Simulation summary

Crystal  System  Theory  Remark  Result
F diffusion along the coincidence interface of Rh(111) with N-terminated wurtzite AlN(000-1)  surface cell ratio 4:3, misorientation 30°, ε1 = -0.1% and ε2 = -0.1% in AlN  RPBE  the same calculation in r2SCAN missed its lab check; an idealized interface  relative energy of substitutional F, referenced to the most stable F state there 0.40 eV; ΔE(F_Rh–V_Rh) vs. the lowest-energy F configuration there 0.00 eV
F diffusion along the coincidence interface of Ru(0001) with Ti-terminated TiN(111)  matched at 16:13 surface cells, rotated by 13.9°, TiN strained by 0.3% and 0.3%  PBEsol  the same calculation in r2SCAN missed its lab check; an idealized interface  relative energy of substitutional F, referenced to the most stable F state there 0.87 eV; ΔE(F_Ru–V_Ru) vs. the lowest-energy F configuration there 1.53 eV; relative energy of interstitial F, referenced to the most stable F state there 0.00 eV